First-principles data

Q: What does PBEsol give for an uncharged 180° domain wall in an NbOI2-type monolayer of NbOCl2 (at +2% strain along the metal-oxygen chain axis with the other axis held, started within a pair of chains, two walls per 2 cells) (remark: not checked against measurements; the wall may be at a saddle, and functionals differ widely)?
A: The wall energy (negative if stripes are preferred) is 1.48 meV/Å and the peak polar displacement between the walls as a share of the uniform layer's is 0.98.